{"formula": "Sr2AlInSn2", "sg": "P63mc", "xc": "WC", "remark": "doubtful: it includes the strain energy of another functional's geometry", "energy relative to the composition-weighted average of SrInSn and SrAlSn in their P63/mmc forms [meV atom⁻¹]": 7.27}